Computed values

1. MoO2Br2* → MoO2Br* + Br* on Mo(321) precovered with 5.4 Al/nm², 1.11 nm² cell: rev-vdW-DF2 (remark: this method missed its lab check on clean surfaces' barriers; it may split as it lands) forward barrier E_a,fwd, referenced to the adsorbed reactant 0.43 eV
2. the reaction N2H4* → 2 NH2* on Ir(211) precovered with 1.6 (EtCp) per nm², 1.82 nm² cell: optB88-vdW//rev-vdW-DF2 (remark: the same calculation in rev-vdW-DF2 missed its lab check on clean surfaces' barriers) forward barrier E_a,fwd, referenced to the adsorbed reactant 0.14 eV, reverse activation energy relative to the separately adsorbed products 2.64 eV
3. HI* → H* + I* on CH2CHCH2-precovered Rh(111) (3.0 CH2CHCH2/nm²), 1.01 nm² cell: RPBE//rev-vdW-DF2 (remark: an adsorbed state may be short-lived; the saddle is mainly another motion than the bond's breaking; the reactant is unbound in this method, so this means little; the top lies below the separated reactants or products) forward barrier E_a,fwd, referenced to the adsorbed reactant -0.09 eV
4. the reaction Ru(acac)2(CO)2* → Ru(CH3C(O)CHC(CH2)O)(acac)(CO)2* + H* on Ru(10-15) precovered with 5.9 NH per nm², 1.69 nm² cell, acac: acetylacetonate: optB88-vdW//rev-vdW-DF2 (remark: the same calculation in rev-vdW-DF2 missed its lab check on clean surfaces' barriers; the search may have missed a lower arrangement of the layer) forward barrier E_a,fwd, referenced to the adsorbed reactant 0.87 eV, transition-state energy referenced to the vapour-phase reactant -1.50 eV